When Au2GeS3 (Cc) is calculated with HSE06, the mean atomic volume is 24.1 Å³/atom.